First-principles data

We ran r2SCAN on a F substitutional on O paired with a La substitutional on Hf in ordered Hf0.5Zr0.5O2 (space group Pc) (ordered alloy phase) (remark: the host may rearrange around F_O–La_Hf(+2); the host may rearrange around La_Hf(+1)) and found that its binding energy (F_O^+1 + La_Hf^+1 ⇌ (F_O–La_Hf)^+2, positive = bound) is 0.08 eV.